Simulation summary

We ran MACE-MPA-0 (machine-learned potential) on LaInH6 (R-3m) (remark: doubtful: the cell is unstable against strain in DFT) and found that its elastic stiffness constant C44 is 21.09 GPa, its isotropic Poisson ratio (VRH) is 0.291, its longitudinal wave speed cL in a polycrystal is 4.325 km s⁻¹, its transverse elastic wave velocity in the polycrystal is 2.350 km s⁻¹ and its Debye temperature derived from elastic moduli is 354.1 K.